Calculated properties

| compound | space group | system | method | result |
|---|---|---|---|---|
| ZnAl$_2$As$_4$ | C2/c, no. 15 | - | r²SCAN | mass per unit volume 4.26 g/cc; cohesive energy per atom 3.28 eV/atom |
| K$_2$BaBiH | P4/mmm, no. 123 | element: Ba | r2SCAN, harmonic | lowest zone-center optical phonon frequency (r2SCAN, negative if imaginary) 53 cm⁻¹; highest Γ-point phonon frequency without LO-TO splitting (r2SCAN) 749 cm⁻¹; softest cell-doubling zone-boundary phonon in r2SCAN (imaginary frequencies given as negative) -25 cm⁻¹; frequency of the most unstable phonon mode from r2SCAN (negative, or 0 if all modes are stable) -25 cm⁻¹; highest frequency in the r²SCAN phonon dispersion 825 cm⁻¹ |
| Cu3BO3 | R32 | - | HSE | calculated bandgap energy 1.18 eV |
| LiRh$_6$SiP$_3$ | P$\bar{6}$m2, no. 187 | - | r²SCAN | net spin moment 0.00 μ_B/atom |